formula & space group & system & theory & remark & result & experimental value \\
\hline
rhombohedral Cd2TeSe & R3m & - & r²SCAN+rVV10 & - & strongest infrared line 149 cm⁻¹; strength of the strongest infrared line 280 km/mol per formula unit; strength per volume of all the infrared lines 4.57 km/mol per Å³; share of the strongest infrared line in the strength of all 49 %; highest vibration at Γ, without the longitudinal shift 177 cm⁻¹ & - \\
tetragonal InCdMg2Ba & I4mm & - & r2SCAN & - & density 4.62 g/cm³; cohesive energy 2.11 eV/atom; states at Fermi level 0.62 per eV per atom & - \\
CuCrF6 & R-3 & start: HSE06 & G0W0 from HSE06 & - & band gap by G0W0 from HSE06 2.17 eV; least direct gap within one spin by G0W0 from HSE06 2.20 eV; splitting of the conduction edge between the spins by G0W0 from HSE06 4.33 eV; splitting of the valence edge between the spins by G0W0 from HSE06 2.72 eV & - \\
rhombohedral MnCsBr4 & R-3 & - & r²SCAN+U & - & density 3.97 g/cm³; energy above competing phases 71 meV/atom & - \\
rhombohedral TaNiBa2O6 & R-3m & - & r2SCAN & the magnetic order is undecided & magnetic moment 0.00 μB/atom & - \\
rhombohedral InMg2NaSe4 & R-3m & - & HSE06 & - & computed least direct gap 2.49 eV & - \\
SrLaCuTiO6 & F-43m & - & r2SCAN & - & volume 11.7 Å³/atom & - \\
cubic Ga4Ni4Ca3 & I-43m & - & PBE & - & density 5.18 g/cm³; energy above competing phases -59 meV/atom; cohesive energy 3.69 eV/atom; states at Fermi level 0.42 per eV per atom & - \\
orthorhombic SnRh2Y6 & Immm & no spin & r2SCAN & - & volume 26.4 Å³/atom & - \\
cubic MnCuSr2O6 & Fm-3m & - & r2SCAN & - & density 5.69 g/cm³; energy above competing phases 144 meV/atom; cohesive energy 4.80 eV/atom; states at Fermi level 0.35 per eV per atom & - \\
monoclinic FeCaF6 & Cc & element: Li & r²SCAN+U & - & mean binding energy of Li in the voids 6.61 eV per atom; mean voltage on filling with Li 6.61 V; swelling on filling with Li 0.8 %; energy above rivals once filled with Li -10 meV per atom; mean voltage of filling it with Li 6.61 V & - \\
orthorhombic AlLi3P2 & Ibam & - & DD-r²SCANH & - & computed band gap 2.57 eV & AlLi3P2 (orthorhombic, Cmce): band gap 2.75 eV (approximate value) \\